Computed values

Calculations on Na1 Nb1 Se2 (space group P6₃/mmc) with DFT (r2SCAN) yield a r2SCAN gap without SOC of 0.70 eV.